Relaxed structures from a DFT study of these cases:
- the reaction Al(dmae)* + F* + Hdmae(g) → Al(dmae)2* + HF(g) (dmae = 2-dimethylaminoethoxide) at the added Al atom (originally bonded to 5 F) on α-AlF3(01-12) with one added AlF3 unit
- the reaction Al(dmae)2* + F* → AlF(dmae)2(g) (dmae = 2-dimethylaminoethoxide) at the added Al atom (originally bonded to 5 F) on α-AlF3(01-12) with one added AlF3 unit
- the reaction Al* + 3 F* → AlF3(g) at the added Al atom (originally bonded to 5 F) on α-AlF3(01-12) with one added AlF3 unit
- the reaction Al* + 3 F* + 2 Hdmae(g) → AlF(dmae)2(g) + 2 HF(g) (dmae = 2-dimethylaminoethoxide) at the added Al atom (originally bonded to 5 F) on α-AlF3(01-12) with one added AlF3 unit
- the etch reaction AlF3(s) + 2 Hdmae(g) → AlF(dmae)2(g) + 2 HF(g) (dmae = 2-dimethylaminoethoxide) of bulk AlF3 (R-3c)
- the added Al atom (originally bonded to 5 F) carrying 1 dmae (the surface has 1 F fewer; dmae = 2-dimethylaminoethoxide) on α-AlF3(01-12) with one added AlF3 unit
- the added Al atom (originally bonded to 5 F) carrying 2 dmae (the surface has 2 F fewer; dmae = 2-dimethylaminoethoxide) on α-AlF3(01-12) with one added AlF3 unit

They can include metastable forms and reference structures, such as a clean host or a free molecule. Learned potentials proposed many of the starting structures, and made any amorphous part.

A slab (Al49C8F145H20N2O2), relaxed in r2SCAN+rVV10 with the first 56 atoms held:
226
Lattice="13.872 0 0 0.5614 13.8607 0 0 0 32.5" pbc="T T F"
F 6.68 0.451 6
F 13.616 0.451 6.001
F 3.353 3.916 6
F 10.285 3.914 6.001
F 6.958 7.379 6.001
F 13.898 7.383 6
F 3.633 10.847 6
F 10.57 10.849 6.001
F 1.965 0.369 7.363
F 8.901 0.369 7.363
F 3.991 1.794 7.396
F 10.927 1.794 7.397
F 5.574 3.834 7.363
F 12.509 3.834 7.362
F 0.663 5.26 7.395
F 7.6 5.259 7.396
F 2.246 7.3 7.363
F 9.181 7.299 7.362
F 4.272 8.725 7.396
F 11.207 8.725 7.395
F 5.854 10.765 7.363
F 12.791 10.765 7.363
F 0.944 12.19 7.396
F 7.88 12.19 7.396
Al 0.153 0.141 7.579
Al 7.089 0.141 7.579
Al 3.762 3.606 7.579
Al 10.697 3.606 7.58
Al 0.434 7.072 7.579
Al 7.37 7.071 7.579
Al 4.042 10.536 7.579
Al 10.978 10.537 7.579
Al 3.605 0.18 7.966
Al 10.541 0.18 7.967
Al 0.277 3.646 7.966
Al 7.214 3.645 7.967
Al 3.886 7.111 7.966
Al 10.822 7.111 7.965
Al 0.559 10.576 7.966
Al 7.494 10.576 7.966
F 6.93 1.913 8.076
F 13.866 1.913 8.076
F 2.002 3.298 8.083
F 8.938 3.297 8.086
F 3.603 5.378 8.076
F 10.539 5.378 8.075
F 5.611 6.763 8.085
F 12.546 6.763 8.082
F 7.211 8.843 8.075
F 14.147 8.843 8.077
F 2.283 10.227 8.084
F 9.219 10.228 8.083
F 3.883 12.308 8.076
F 10.819 12.308 8.077
F 5.891 13.693 8.084
F 12.827 13.693 8.084
F 4.116 3.347 9.445
F 0.815 6.838 9.401
F 7.742 6.807 9.421
F 4.42 10.252 9.416
F 11.354 10.274 9.423
F 8.035 13.741 9.433
F 1.081 13.77 9.447
F 11.021 3.381 9.492
F 3.307 0.616 9.607
F 10.254 0.598 9.627
F 13.835 4.031 9.597
F 6.965 4.067 9.628
F 3.551 7.53 9.61
F 10.488 7.517 9.613
F 7.174 11.002 9.614
F 14.112 10.953 9.621
F 5.712 7.527 10.849
F 4.571 12.389 10.839
F 5.479 0.596 10.888
F 12.407 0.61 10.942
F 7.641 2.016 10.922
F 2.129 4.063 10.943
F 4.26 5.469 10.894
F 12.645 7.584 10.86
F 0.947 8.937 10.944
F 7.864 8.95 10.884
F 2.405 10.97 10.884
F 9.338 11.002 10.878
F 11.513 12.415 10.9
F 0.689 2.013 11.038
F 11.191 5.483 10.987
F 9.079 4.094 11.068
Al 0.523 7.214 11.115
Al 7.459 7.208 11.131
Al 4.157 10.661 11.126
Al 11.094 10.681 11.134
Al 0.285 0.25 11.202
Al 7.23 0.278 11.159
Al 3.888 3.725 11.198
Al 3.757 0.26 11.321
Al 10.823 3.738 11.289
Al 0.39 3.773 11.303
Al 3.999 7.195 11.335
Al 10.933 7.225 11.34
Al 7.624 10.679 11.346
Al 10.693 0.286 11.377
Al 7.35 3.747 11.383
F 13.945 5.544 11.444
Al 0.689 10.662 11.371
F 3.495 2.012 11.631
F 5.615 3.38 11.568
F 12.545 3.377 11.58
F 7.067 5.517 11.617
F 2.24 6.869 11.596
F 9.173 6.908 11.616
F 3.765 8.963 11.61
F 10.673 8.99 11.599
F 5.871 10.348 11.619
F 12.802 10.331 11.631
F 7.382 12.435 11.625
F 14.301 12.395 11.567
F 2.581 13.76 11.575
F 9.503 13.788 11.618
F 10.406 2.028 11.659
F 6.957 0.717 12.914
F 3.731 4.156 12.946
F 14.07 7.543 12.897
F 7.107 7.676 12.866
F 3.849 11.135 12.868
F 10.785 11.156 12.867
F 0.018 0.471 12.951
F 0.638 3.887 13.025
F 4.397 6.931 13.048
F 4.74 13.776 13.016
F 11.045 0.049 13.122
F 7.636 3.513 13.124
F 10.726 4.076 13.105
F 11.331 6.985 13.05
F 1.068 10.427 13.112
F 7.999 10.392 13.078
F 2.183 0.662 14.261
F 2.342 7.572 14.308
F 9.258 7.65 14.331
F 11.494 9.095 14.323
F 4.342 2.057 14.361
F 4.527 9.051 14.384
F 8.171 12.518 14.436
F 7.829 5.639 14.509
Al 7.519 7.361 14.508
Al 4.248 10.781 14.504
Al 11.198 10.812 14.504
F 5.993 11.02 14.475
F 12.946 11.041 14.501
Al 7.316 0.408 14.588
F 9.06 0.652 14.555
F 13.856 2.148 14.576
F 2.23 3.281 14.614
F 5.691 4.135 14.608
Al 0.614 7.349 14.557
F 1.29 12.517 14.593
Al 0.428 0.42 14.705
F 11.207 2.137 14.714
Al 3.963 3.796 14.712
Al 3.894 0.364 14.795
Al 0.534 3.821 14.808
F 12.693 4.291 14.839
Al 11.015 7.396 14.825
F 0.932 5.63 14.887
Al 4.086 7.292 14.857
Al 7.779 10.773 14.902
F 5.654 0.007 15.029
Al 10.843 0.362 14.969
Al 7.437 3.866 14.956
Al 10.935 3.897 14.953
Al 0.843 10.799 14.976
F 12.613 0.041 15.148
F 7.117 2.063 15.136
F 9.203 3.553 15.083
F 3.691 5.527 15.059
F 10.623 5.658 15.057
F 5.889 7.02 15.099
F 12.826 7.06 15.103
F 2.65 10.447 15.136
F 9.572 10.44 15.081
F 4.113 12.444 15.117
F 11.027 12.428 15.113
F 0.515 8.981 15.157
F 7.405 8.988 15.156
F 0.966 0.872 16.386
F 3.746 7.727 16.434
F 10.732 7.881 16.407
O 3.47 0.828 16.512
F 3.622 3.365 16.454
F 7.53 11.165 16.511
F 10.575 0.527 16.625
O 0.876 3.479 16.562
F 7.268 4.233 16.591
F 0.572 11.092 16.595
H 8.129 13.46 16.797
Al 2.241 2.192 16.895
H 12.532 2.176 16.947
N 11.235 3.865 17.059
H 12.018 5.86 17.137
H 6.061 12.718 17.124
H 8.069 1.231 17.377
H 10.02 2.174 17.441
C 12.454 3.093 17.532
H 9.151 3.738 17.459
H 10.314 5.708 17.515
H 3.695 12.902 17.544
C 7.445 0.363 17.584
C 13.807 3.816 17.602
H 13.694 4.9 17.598
C 11.284 5.237 17.634
N 6.06 0.763 17.691
C 10.065 3.218 17.732
C 4.279 13.817 17.663
C 5.747 13.476 17.84
H 3.339 0.481 18.535
H 6.512 2.632 18.489
H 0.41 3.544 18.541
H 8.408 13.725 18.485
F 2.182 2.24 18.555
H 12.219 2.782 18.553
C 5.886 1.77 18.723
H 4.851 2.113 18.749
H 11.519 5.173 18.701
H 10.204 3.285 18.815
H 5.833 13.001 18.837
H 6.15 1.393 19.727

A slab (Al49C8F145H20N2O2), relaxed in r2SCAN+rVV10 with the first 56 atoms held:
226
Lattice="13.872 0 0 0.5614 13.8607 0 0 0 32.5" pbc="T T F"
F 6.68 0.451 6
F 13.616 0.451 6.001
F 3.353 3.916 6
F 10.285 3.914 6.001
F 6.958 7.379 6.001
F 13.898 7.383 6
F 3.633 10.847 6
F 10.57 10.849 6.001
F 1.965 0.369 7.363
F 8.901 0.369 7.363
F 3.991 1.794 7.396
F 10.927 1.794 7.397
F 5.574 3.834 7.363
F 12.509 3.834 7.362
F 0.663 5.26 7.395
F 7.6 5.259 7.396
F 2.246 7.3 7.363
F 9.181 7.299 7.362
F 4.272 8.725 7.396
F 11.207 8.725 7.395
F 5.854 10.765 7.363
F 12.791 10.765 7.363
F 0.944 12.19 7.396
F 7.88 12.19 7.396
Al 0.153 0.141 7.579
Al 7.089 0.141 7.579
Al 3.762 3.606 7.579
Al 10.697 3.606 7.58
Al 0.434 7.072 7.579
Al 7.37 7.071 7.579
Al 4.042 10.536 7.579
Al 10.978 10.537 7.579
Al 3.605 0.18 7.966
Al 10.541 0.18 7.967
Al 0.277 3.646 7.966
Al 7.214 3.645 7.967
Al 3.886 7.111 7.966
Al 10.822 7.111 7.965
Al 0.559 10.576 7.966
Al 7.494 10.576 7.966
F 6.93 1.913 8.076
F 13.866 1.913 8.076
F 2.002 3.298 8.083
F 8.938 3.297 8.086
F 3.603 5.378 8.076
F 10.539 5.378 8.075
F 5.611 6.763 8.085
F 12.546 6.763 8.082
F 7.211 8.843 8.075
F 14.147 8.843 8.077
F 2.283 10.227 8.084
F 9.219 10.228 8.083
F 3.883 12.308 8.076
F 10.819 12.308 8.077
F 5.891 13.693 8.084
F 12.827 13.693 8.084
F 0.813 6.835 9.404
F 7.744 6.808 9.421
F 4.419 10.249 9.416
F 11.352 10.276 9.422
F 8.042 13.737 9.425
F 1.083 13.768 9.443
F 4.115 3.351 9.456
F 11.026 3.383 9.493
F 3.295 0.621 9.6
F 10.245 0.6 9.625
F 13.845 4.024 9.603
F 6.961 4.076 9.624
F 3.553 7.523 9.613
F 10.492 7.517 9.614
F 14.111 10.949 9.62
F 7.172 11.008 9.613
F 5.713 7.527 10.846
F 4.569 12.386 10.826
F 5.476 0.598 10.851
F 12.403 0.608 10.926
F 7.637 2.021 10.902
F 2.134 4.059 10.95
F 4.263 5.467 10.919
F 12.648 7.582 10.87
F 0.944 8.933 10.946
F 7.865 8.959 10.877
F 2.403 10.966 10.883
F 9.334 11.011 10.875
F 11.502 12.419 10.9
F 0.694 2.009 11.042
F 11.194 5.486 10.987
Al 7.224 0.285 11.141
F 9.081 4.095 11.066
Al 0.525 7.209 11.121
Al 7.46 7.216 11.13
Al 4.154 10.658 11.127
Al 11.09 10.683 11.134
Al 0.284 0.247 11.195
Al 3.887 3.722 11.22
Al 3.758 0.255 11.3
Al 10.83 3.742 11.29
Al 0.399 3.77 11.318
Al 4.001 7.194 11.341
Al 10.934 7.228 11.345
Al 7.622 10.687 11.347
Al 10.69 0.291 11.373
Al 7.349 3.753 11.372
Al 0.686 10.658 11.37
F 13.949 5.538 11.453
F 3.502 1.998 11.635
F 5.617 3.382 11.574
F 12.553 3.379 11.591
F 7.071 5.522 11.619
F 2.243 6.869 11.601
F 9.173 6.914 11.619
F 3.766 8.963 11.611
F 10.67 8.993 11.597
F 12.798 10.334 11.628
F 5.87 10.354 11.617
F 7.377 12.449 11.621
F 14.302 12.391 11.56
F 2.585 13.753 11.57
F 9.492 13.807 11.626
F 10.411 2.033 11.657
F 13.87 0.468 12.934
F 6.908 0.753 12.896
F 14.081 7.532 12.905
F 7.106 7.711 12.857
F 3.843 11.133 12.871
F 10.775 11.154 12.866
F 0.675 3.884 13.042
F 3.718 4.132 12.973
F 4.802 13.746 12.986
F 11.042 0.048 13.114
F 7.634 3.48 13.11
F 10.732 4.087 13.097
F 4.407 6.95 13.055
F 11.326 6.996 13.056
F 1.066 10.418 13.107
F 7.998 10.415 13.078
F 2.187 0.625 14.167
F 4.362 2.043 14.306
F 2.349 7.57 14.332
F 11.476 9.101 14.346
F 7.83 5.657 14.383
F 9.26 7.666 14.355
F 4.521 9.06 14.422
F 5.981 11.034 14.444
F 8.132 12.557 14.419
Al 7.303 0.439 14.546
F 9.046 0.656 14.533
Al 7.523 7.383 14.495
Al 4.24 10.795 14.516
Al 11.185 10.819 14.507
F 12.935 11.04 14.475
F 13.858 2.141 14.561
F 5.703 4.112 14.614
Al 0.62 7.338 14.568
F 1.278 12.509 14.57
Al 0.433 0.413 14.679
Al 3.891 0.358 14.709
F 11.205 2.138 14.686
F 2.238 3.232 14.679
Al 0.541 3.805 14.835
Al 3.965 3.774 14.766
F 12.699 4.286 14.839
Al 11.019 7.395 14.839
Al 7.462 3.909 14.91
Al 10.942 3.896 14.947
F 0.942 5.62 14.908
Al 4.096 7.292 14.867
Al 7.757 10.805 14.912
Al 10.845 0.367 14.957
F 9.208 3.558 15.046
F 3.714 5.529 15.048
Al 0.828 10.798 14.969
F 12.615 0.047 15.14
F 5.658 0.082 15.138
F 10.623 5.657 15.053
F 5.909 7.02 15.106
F 12.829 7.054 15.104
F 2.64 10.466 15.142
F 9.553 10.474 15.088
F 11.027 12.439 15.105
F 4.122 12.471 15.112
F 7.152 2.073 15.198
F 0.513 8.977 15.151
F 7.397 9.012 15.152
F 1.02 0.847 16.328
F 3.414 0.858 16.334
F 10.742 7.863 16.426
F 7.328 4.404 16.517
F 3.773 7.682 16.46
F 7.481 11.24 16.499
F 10.559 0.545 16.604
O 3.658 3.355 16.552
O 0.839 3.451 16.59
F 0.529 11.091 16.581
H 12.483 2.137 16.929
Al 2.245 2.174 16.93
N 11.199 3.84 17.044
H 12.016 5.82 17.145
H 6.036 2.519 17.269
H 4.964 4.775 17.303
H 9.911 2.181 17.383
H 9.115 3.78 17.443
C 12.403 3.046 17.524
H 10.305 5.696 17.502
C 13.761 3.754 17.63
C 11.265 5.207 17.629
H 5.975 0.294 17.703
C 10.004 3.213 17.699
C 4.454 3.877 17.653
H 13.657 4.837 17.675
C 5.472 2.865 18.134
H 3.763 4.165 18.448
H 12.147 2.721 18.536
F 2.011 2.038 18.562
H 0.348 3.431 18.561
C 5.766 0.566 18.738
H 11.487 5.132 18.698
N 4.877 1.713 18.783
H 10.148 3.247 18.783
H 6.198 3.39 18.785
H 5.849 13.572 19.217
H 6.728 0.751 19.25
C 4.49 2.002 20.152
H 3.805 2.847 20.185
H 3.967 1.143 20.573
H 5.366 2.231 20.786

A slab (Al49C8F145H20N2O2), relaxed in r2SCAN+rVV10 with the first 56 atoms held:
226
Lattice="13.872 0 0 0.5614 13.8607 0 0 0 32.5" pbc="T T F"
F 6.68 0.451 6
F 13.616 0.451 6.001
F 3.353 3.916 6
F 10.285 3.914 6.001
F 6.958 7.379 6.001
F 13.898 7.383 6
F 3.633 10.847 6
F 10.57 10.849 6.001
F 1.965 0.369 7.363
F 8.901 0.369 7.363
F 3.991 1.794 7.396
F 10.927 1.794 7.397
F 5.574 3.834 7.363
F 12.509 3.834 7.362
F 0.663 5.26 7.395
F 7.6 5.259 7.396
F 2.246 7.3 7.363
F 9.181 7.299 7.362
F 4.272 8.725 7.396
F 11.207 8.725 7.395
F 5.854 10.765 7.363
F 12.791 10.765 7.363
F 0.944 12.19 7.396
F 7.88 12.19 7.396
Al 0.153 0.141 7.579
Al 7.089 0.141 7.579
Al 3.762 3.606 7.579
Al 10.697 3.606 7.58
Al 0.434 7.072 7.579
Al 7.37 7.071 7.579
Al 4.042 10.536 7.579
Al 10.978 10.537 7.579
Al 3.605 0.18 7.966
Al 10.541 0.18 7.967
Al 0.277 3.646 7.966
Al 7.214 3.645 7.967
Al 3.886 7.111 7.966
Al 10.822 7.111 7.965
Al 0.559 10.576 7.966
Al 7.494 10.576 7.966
F 6.93 1.913 8.076
F 13.866 1.913 8.076
F 2.002 3.298 8.083
F 8.938 3.297 8.086
F 3.603 5.378 8.076
F 10.539 5.378 8.075
F 5.611 6.763 8.085
F 12.546 6.763 8.082
F 7.211 8.843 8.075
F 14.147 8.843 8.077
F 2.283 10.227 8.084
F 9.219 10.228 8.083
F 3.883 12.308 8.076
F 10.819 12.308 8.077
F 5.891 13.693 8.084
F 12.827 13.693 8.084
F 0.813 6.835 9.404
F 7.744 6.808 9.421
F 4.418 10.25 9.417
F 11.352 10.276 9.422
F 8.042 13.738 9.425
F 1.084 13.767 9.443
F 4.115 3.351 9.456
F 11.026 3.383 9.493
F 3.296 0.62 9.601
F 10.245 0.6 9.625
F 13.844 4.024 9.603
F 6.96 4.076 9.624
F 3.552 7.524 9.612
F 10.491 7.516 9.614
F 7.171 11.007 9.613
F 14.112 10.95 9.62
F 5.712 7.527 10.845
F 4.57 12.386 10.829
F 5.477 0.599 10.852
F 12.404 0.607 10.926
F 7.637 2.021 10.904
F 2.134 4.059 10.948
F 4.262 5.467 10.92
F 12.647 7.582 10.868
F 0.944 8.933 10.944
F 7.865 8.958 10.879
F 2.404 10.967 10.884
F 9.334 11.009 10.875
F 11.502 12.419 10.899
F 0.695 2.01 11.04
F 11.194 5.486 10.987
Al 7.224 0.284 11.143
F 9.081 4.094 11.065
Al 0.525 7.21 11.12
Al 7.46 7.215 11.13
Al 4.155 10.659 11.128
Al 11.09 10.683 11.134
Al 0.285 0.247 11.193
Al 3.887 3.722 11.219
Al 3.76 0.256 11.302
Al 10.83 3.742 11.289
Al 0.399 3.77 11.318
Al 4.001 7.196 11.34
Al 10.933 7.228 11.344
Al 7.622 10.686 11.347
Al 10.69 0.29 11.372
Al 7.349 3.753 11.369
Al 0.686 10.658 11.37
F 13.949 5.538 11.453
F 3.502 1.999 11.635
F 5.616 3.383 11.574
F 12.554 3.379 11.592
F 7.07 5.521 11.618
F 2.243 6.869 11.601
F 9.172 6.913 11.619
F 3.765 8.964 11.611
F 10.67 8.992 11.597
F 12.798 10.334 11.627
F 5.87 10.353 11.618
F 7.377 12.447 11.62
F 14.303 12.392 11.561
F 2.586 13.753 11.569
F 9.492 13.806 11.626
F 10.411 2.033 11.657
F 13.872 0.471 12.932
F 6.91 0.747 12.898
F 14.078 7.532 12.904
F 7.104 7.705 12.858
F 3.845 11.135 12.874
F 10.775 11.153 12.866
F 0.677 3.887 13.043
F 3.715 4.13 12.973
F 4.807 13.751 12.989
F 11.039 0.048 13.114
F 7.633 3.485 13.108
F 10.734 4.087 13.097
F 4.407 6.954 13.053
F 11.325 6.995 13.056
F 1.068 10.415 13.107
F 7.995 10.413 13.079
F 2.193 0.624 14.163
F 4.366 2.05 14.314
F 2.346 7.574 14.324
F 11.476 9.099 14.346
F 7.826 5.654 14.404
F 9.257 7.661 14.352
F 4.518 9.063 14.429
F 8.13 12.553 14.423
F 9.044 0.651 14.544
Al 7.52 7.381 14.497
Al 4.239 10.8 14.52
Al 11.186 10.817 14.506
F 5.98 11.036 14.451
F 12.935 11.038 14.472
Al 7.3 0.434 14.551
F 13.853 2.143 14.559
F 5.701 4.12 14.619
Al 0.618 7.339 14.566
F 1.278 12.509 14.564
Al 0.436 0.414 14.675
Al 3.895 0.363 14.714
F 11.204 2.136 14.686
F 2.236 3.221 14.679
Al 0.541 3.803 14.835
Al 3.961 3.776 14.766
F 12.699 4.287 14.841
Al 11.016 7.394 14.839
Al 7.461 3.899 14.907
Al 10.942 3.893 14.946
F 0.942 5.621 14.91
Al 4.091 7.295 14.863
Al 7.758 10.802 14.914
Al 10.847 0.365 14.959
F 9.208 3.556 15.043
F 3.703 5.532 15.036
Al 0.828 10.799 14.968
F 12.617 0.045 15.134
F 5.658 0.081 15.148
F 10.624 5.655 15.054
F 5.903 7.022 15.107
F 12.827 7.055 15.104
F 2.64 10.469 15.145
F 9.554 10.469 15.084
F 11.028 12.436 15.106
F 4.121 12.476 15.117
F 7.145 2.075 15.181
F 0.513 8.977 15.152
F 7.396 9.01 15.152
F 1.024 0.848 16.313
F 3.42 0.882 16.335
F 10.735 7.864 16.425
F 7.336 4.366 16.526
F 3.755 7.677 16.457
F 7.492 11.228 16.505
F 10.567 0.542 16.607
O 3.656 3.385 16.565
O 0.843 3.456 16.594
F 0.527 11.093 16.579
H 12.49 2.136 16.923
Al 2.252 2.183 16.93
N 11.202 3.836 17.045
H 12.016 5.817 17.144
H 5.35 4.367 17.203
H 9.917 2.175 17.386
H 9.119 3.772 17.446
H 6.391 2.448 17.478
C 12.407 3.042 17.523
H 10.306 5.691 17.503
C 13.763 3.752 17.633
C 4.35 4.166 17.583
C 11.267 5.203 17.629
C 10.009 3.208 17.702
H 13.657 4.835 17.683
H 3.834 5.123 17.701
H 6.442 0.868 18.282
C 6.215 1.928 18.416
F 1.962 1.946 18.544
H 12.15 2.711 18.532
H 0.347 3.425 18.564
H 11.49 5.129 18.698
N 4.832 2.074 18.828
H 10.154 3.242 18.785
C 4.422 3.462 18.925
H 6.922 2.337 19.163
H 3.445 3.479 19.41
H 5.107 4.064 19.555
H 4.861 0.318 19.95
C 4.591 1.368 20.074
H 3.534 1.425 20.327
H 5.185 1.778 20.91

A slab (Al49C8F145H20N2O2), relaxed in r2SCAN+rVV10 with the first 56 atoms held:
226
Lattice="13.872 0 0 0.5614 13.8607 0 0 0 32.5" pbc="T T F"
F 6.68 0.451 6
F 13.616 0.451 6.001
F 3.353 3.916 6
F 10.285 3.914 6.001
F 6.958 7.379 6.001
F 13.898 7.383 6
F 3.633 10.847 6
F 10.57 10.849 6.001
F 1.965 0.369 7.363
F 8.901 0.369 7.363
F 3.991 1.794 7.396
F 10.927 1.794 7.397
F 5.574 3.834 7.363
F 12.509 3.834 7.362
F 0.663 5.26 7.395
F 7.6 5.259 7.396
F 2.246 7.3 7.363
F 9.181 7.299 7.362
F 4.272 8.725 7.396
F 11.207 8.725 7.395
F 5.854 10.765 7.363
F 12.791 10.765 7.363
F 0.944 12.19 7.396
F 7.88 12.19 7.396
Al 0.153 0.141 7.579
Al 7.089 0.141 7.579
Al 3.762 3.606 7.579
Al 10.697 3.606 7.58
Al 0.434 7.072 7.579
Al 7.37 7.071 7.579
Al 4.042 10.536 7.579
Al 10.978 10.537 7.579
Al 3.605 0.18 7.966
Al 10.541 0.18 7.967
Al 0.277 3.646 7.966
Al 7.214 3.645 7.967
Al 3.886 7.111 7.966
Al 10.822 7.111 7.965
Al 0.559 10.576 7.966
Al 7.494 10.576 7.966
F 6.93 1.913 8.076
F 13.866 1.913 8.076
F 2.002 3.298 8.083
F 8.938 3.297 8.086
F 3.603 5.378 8.076
F 10.539 5.378 8.075
F 5.611 6.763 8.085
F 12.546 6.763 8.082
F 7.211 8.843 8.075
F 14.147 8.843 8.077
F 2.283 10.227 8.084
F 9.219 10.228 8.083
F 3.883 12.308 8.076
F 10.819 12.308 8.077
F 5.891 13.693 8.084
F 12.827 13.693 8.084
F 4.126 3.343 9.437
F 0.814 6.833 9.399
F 7.75 6.804 9.409
F 4.422 10.247 9.41
F 11.351 10.281 9.429
F 1.073 13.768 9.442
F 11.029 3.381 9.491
F 8.008 13.769 9.488
F 3.319 0.635 9.598
F 10.263 0.592 9.632
F 6.961 4.038 9.632
F 13.821 4.038 9.595
F 3.54 7.537 9.603
F 10.489 7.523 9.61
F 7.179 10.997 9.617
F 14.108 10.957 9.62
F 5.712 7.528 10.821
F 4.569 12.39 10.81
F 2.124 4.066 10.904
F 4.26 5.474 10.87
F 12.647 7.583 10.854
F 0.946 8.939 10.935
F 7.871 8.952 10.891
F 2.404 10.97 10.877
F 9.338 11.006 10.892
F 11.529 12.418 10.923
F 5.489 0.614 10.975
F 12.398 0.612 10.96
F 0.681 2.017 11.017
F 7.631 2.002 11.023
F 9.081 4.092 11.043
F 11.192 5.484 10.986
Al 0.525 7.216 11.111
Al 7.459 7.207 11.11
Al 4.159 10.661 11.117
Al 11.094 10.687 11.144
Al 0.279 0.254 11.192
Al 3.883 3.73 11.179
Al 3.753 0.264 11.292
Al 7.233 0.266 11.28
Al 10.822 3.74 11.285
Al 0.391 3.776 11.297
Al 3.999 7.197 11.321
Al 10.934 7.229 11.335
Al 10.685 0.288 11.395
Al 7.351 3.744 11.383
Al 0.687 10.664 11.366
Al 7.623 10.679 11.355
F 13.949 5.545 11.456
F 2.574 13.765 11.548
F 3.483 2.017 11.616
F 5.608 3.401 11.588
F 12.546 3.388 11.595
F 7.068 5.516 11.593
F 2.241 6.869 11.591
F 9.174 6.907 11.606
F 3.764 8.963 11.6
F 10.674 8.993 11.603
F 5.87 10.339 11.617
F 12.802 10.332 11.635
F 7.36 12.418 11.646
F 14.303 12.398 11.57
F 9.519 13.758 11.622
F 10.405 2.033 11.659
F 7.093 7.656 12.83
F 13.884 0.496 12.936
F 3.682 4.183 12.911
F 14.077 7.554 12.889
F 3.849 11.125 12.856
F 10.779 11.174 12.884
F 0.678 3.868 13.017
F 4.399 6.931 13.03
F 11.339 6.986 13.041
F 4.707 13.732 12.967
F 7.078 0.572 13.097
F 7.691 3.541 13.11
F 10.713 4.079 13.111
F 1.067 10.426 13.106
F 7.998 10.438 13.101
F 10.979 0.083 13.172
F 2.164 0.694 14.193
F 4.355 2.073 14.246
F 2.348 7.584 14.307
F 9.264 7.647 14.299
F 11.498 9.111 14.3
F 4.532 9.047 14.379
F 5.697 4.188 14.516
F 7.877 5.629 14.458
Al 7.522 7.327 14.458
Al 0.622 7.36 14.548
Al 4.235 10.779 14.499
Al 11.191 10.826 14.519
F 5.975 11.035 14.504
F 12.943 11.056 14.49
F 13.852 2.158 14.595
F 2.25 3.253 14.622
F 1.304 12.523 14.568
Al 0.429 0.425 14.682
Al 3.854 0.364 14.673
Al 3.982 3.805 14.652
F 9.049 0.643 14.843
F 11.209 2.158 14.758
Al 0.557 3.825 14.804
F 12.718 4.306 14.799
Al 4.098 7.286 14.842
Al 11.017 7.419 14.804
F 8.144 12.477 14.755
Al 7.274 0.382 14.947
Al 7.446 3.894 14.903
F 0.94 5.637 14.879
Al 7.756 10.714 14.943
Al 10.858 0.375 15.034
Al 10.958 3.923 14.95
F 3.676 5.525 15.03
Al 0.84 10.808 14.963
F 6.108 13.837 14.995
F 12.632 0.028 15.111
F 7.036 2.141 15.061
F 9.22 3.572 15.141
F 10.635 5.678 15.061
F 5.898 6.967 15.063
F 12.83 7.076 15.084
F 7.37 8.936 15.053
F 2.639 10.428 15.128
F 9.574 10.426 15.107
F 4.045 12.449 15.073
F 0.51 8.989 15.154
F 11.04 12.43 15.184
F 1.028 0.877 16.346
O 3.533 0.859 16.387
F 3.704 3.377 16.411
F 3.774 7.704 16.427
F 10.725 7.925 16.38
F 7.225 4.278 16.536
O 0.95 3.488 16.561
F 7.436 10.775 16.585
F 0.56 11.112 16.579
F 10.814 0.568 16.717
Al 2.302 2.186 16.838
H 5.629 2.087 17.037
H 12.579 2.227 17.008
H 12.301 5.928 17.021
N 7 0.48 17.124
N 11.386 3.996 17.079
H 7.941 2.363 17.187
H 5.156 13.153 17.198
C 4.412 0.343 17.417
H 9.019 0.945 17.381
H 9.307 3.975 17.487
H 10.606 5.915 17.473
C 5.713 1.133 17.555
C 8.058 1.381 17.624
H 10.154 2.404 17.615
C 12.553 3.159 17.573
C 11.546 5.385 17.577
C 13.939 3.793 17.656
H 6.954 12.377 17.681
H 8.685 12.641 17.666
C 10.211 3.465 17.811
H 13.897 4.877 17.756
C 7.727 13.096 17.908
H 3.859 0.397 18.352
F 2.341 2.134 18.497
H 5.851 1.369 18.616
H 12.293 2.883 18.598
H 0.546 3.408 18.554
H 11.821 5.36 18.636
H 7.976 1.477 18.712
H 10.348 3.628 18.884
H 7.708 13.345 18.975
